* RbPdSe in No. 12: r2SCAN+rVV10 formation energy -0.8 eV atom⁻¹
* ScNi2B2C in No. 139: DFT-r2SCAN ⟨V_Bader⟩(Sc) 9.9 Å³, ⟨V_Bader⟩(Ni) 11.5 Å³, ⟨V_Bader⟩(B) 6.3 Å³, ⟨V_Bader⟩(C) 14.4 Å³
* Mg6Rh5Au in No. 65: DFT-r2SCAN ⟨V_Bader⟩(Mg) 5.2 Å³, ⟨V_Bader⟩(Rh) 24.7 Å³, ⟨V_Bader⟩(Au) 26.4 Å³
* RbKVSe2S in No. 12: DFT-HSE06 theoretical min. direct gap 2.14 eV, theoretical band gap including spin-orbit coupling 1.95 eV
* ScMgZn6 in Amm2: DFT-r2SCAN intensity reflection coefficient at 450 nm 65 %, intensity reflection coefficient at 550 nm 68 %, intensity reflection coefficient at 633 nm 68 %, intensity reflection coefficient at 650 nm 67 %
* La3Ni13B2 in No. 191: DFT-r2SCAN 2p orbital population per B atom (occupied states) 2.7, DOS-weighted average of E − E_F over occupied B 2p states -4.32 eV
* CaLa2HfAs4 in No. 10: r2SCAN+rVV10 4p orbital population per As atom (occupied states) 4.0, DOS-weighted average of E − E_F over occupied As 4p states -1.99 eV
* Y3Pt4Zn2 in No. 12: DFT-r2SCAN C44 27.1 GPa, C55 41.7 GPa, C66 40.7 GPa, C15 -9.3 GPa, C25 -21.1 GPa, C35 -4.4 GPa